Relaxed structures from a DFT study of the gas-phase protolysis Ta(CH3)2(OH)Cl2 + H2O → Ta(CH3)(OH)2Cl2 + CH4

They can include metastable forms and fragments. Learned potentials proposed many of the starting structures.

A free molecule (2 C, 2 Cl, 7 H, 1 O and 1 Ta atoms, singlet), relaxed in ωB97X-D3(BJ):
13
pbc="F F F"
Ta 0.394 -0.567 0.096
C -0.801 -0.336 -1.67
H -1.593 0.391 -1.405
H -0.225 0.066 -2.517
H -1.298 -1.273 -1.961
C -0.083 0.732 1.734
H 0.716 1.459 1.939
H -0.991 1.285 1.425
H -0.332 0.175 2.649
Cl 1.981 -2.228 0.282
Cl -1.336 -1.94 0.89
O 1.561 0.732 -0.56
H 2.008 1.504 -0.903

A free molecule (1 C, 2 Cl, 5 H, 2 O and 1 Ta atoms, singlet), relaxed in ωB97X-D3(BJ):
11
pbc="F F F"
Ta -0.508 -0.104 0.381
C 1.415 -0.237 -0.5
H 1.451 0.511 -1.312
H 1.579 -1.235 -0.934
H 2.2 0.001 0.233
Cl -0.641 -1.632 2.09
Cl -1.916 1.529 -0.62
O -1.318 -1.247 -0.89
H -1.973 -1.181 -1.589
O -0.033 1.334 1.516
H -0.257 2.261 1.624

The reactants' complex (2 C, 2 Cl, 9 H, 2 O and 1 Ta atoms, singlet), relaxed in ωB97X-D3(BJ):
16
pbc="F F F"
Ta -0.651 -0.244 -0.37
C 0.444 -0.871 1.407
H -0.233 -1.241 2.192
H 1.11 -1.7 1.113
H 1.074 -0.072 1.824
C 1.348 0.274 -1.061
H 1.326 0.329 -2.163
H 2.086 -0.488 -0.766
H 1.691 1.247 -0.68
Cl -1.467 1.366 -1.944
Cl -2.642 -0.136 0.973
O -0.825 -1.86 -1.217
H -1.05 -2.663 -1.685
O -0.408 1.808 0.768
H -0.729 2.47 0.135
H -1.075 1.782 1.473
